Calculated properties

transition-state theory on rev-vdW-DF2//r2SCAN+rVV10 predicts that the reaction N-H* + MoCl5 → N-MoCl4* + HCl at a full inhibitor layer of benzoic acid (bound by PhCOOH + NH2* → C7H5O2* + NH3; 4.3 per nm²) on a-Si₃N₄ surface bearing 4.3 NH₂ groups and 4.3 NH groups per nm² (10 Pa gas pressure, 1.16 nm² cell) (remark: not checked against measurements; a higher saddle may lie on the way; an unconfirmed saddle; its edge-sharing tetrahedra may be unusually reactive; one patch of a glass that a learned potential made; the slab has a lower form; with estimated vibrations) has a Arrhenius activation energy of the reaction from the adsorbed state (400 °C) of 2.59 eV, a log10 of the rate constant of the reaction from the adsorbed state in s⁻¹ (400 °C) of -8.7 and a log10 of the reaction probability per collision (400 °C) of -21.9.
transition-state theory on rev-vdW-DF2//r2SCAN+rVV10 predicts that the reaction O-H* + Mo(NMe2)4 → O-Mo(NMe2)3* + HNMe2 (Mo(NMe2)4 = tetrakis(dimethylamido)molybdenum) on methylated amorphous SiO2 (a model of SiOCH), with 2.8 Si-CH3 and 1.4 OH per nm² (1.45 nm² cell, gas at 10 Pa) (remark: this method missed its lab check on sticking probabilities; one patch of a glass that a learned potential made; the slab may have a lower form) has a Arrhenius activation energy of the reaction from the adsorbed state (250 °C) of 0.07 eV, a log10 of the rate constant of the reaction from the adsorbed state in s⁻¹ (250 °C) of 11.4 and a log10 of the reaction probability per collision (250 °C) of -0.2.